Computed values

With DFT (r2SCAN), we obtain for monoclinic LiPu<sub>2</sub>F<sub>8</sub> in C2/m a Pu-projected spin moment magnitude from a calculation with spin-orbit coupling of 3.90 μB.
With r2SCAN+U, we obtain for monoclinic Sr<sub>6</sub>Ca<sub>2</sub>Mn<sub>3</sub>Fe<sub>5</sub>O<sub>24</sub> in P2 a magnetization of 0.60 T and a spin polarization ratio at the Fermi level of 81 %.
With DFT (r2SCAN), we obtain for monoclinic Pd<sub>8</sub>Te<sub>2</sub>Se in C2/m a colour parameter L* of 77, a CIELAB a* (+ red, − green) of 0.00, a yellowness (b*) of 2 and a C* (CIELAB color) of 2.
With DFT (r2SCAN), we obtain for Eu5O4(SeO3)2Cl3 in C2/m a magnetization of 1.03 T.
Calculations on CsMn2Br6 in C2/m with r2SCAN+U+rVV10 yield a net magnetic moment μ of 1.00 μB/atom.
With hybrid DFT (HSE06), we obtain for orthorhombic C<sub>6</sub>H<sub>7</sub>BrN<sub>2</sub>O<sub>2</sub> in Fdd2 a computed E<sub>gap</sub> of 3.11 eV.
With hybrid DFT (HSE06), we obtain for orthorhombic Sm<sub>3</sub>NS<sub>3</sub> in Pnma (remark: 4f levels left out) a computed direct band gap of 2.09 eV.
Calculations on monoclinic La<sub>6</sub>CoIn in C2/m with DFT (r2SCAN) yield a free-carrier plasma energy without interband screening of 2.39 eV, a lowest principal unscreened plasma frequency of 2.26 eV, a lowest bulk plasmon energy of 10.11 eV, a −Re(ε)/Im(ε) at a wavelength of 633 nm of 0.40, a percentage of solar radiation absorbed by an opaque slab of 36 % and a daylight transmittance of a 10 nm film of 25 %.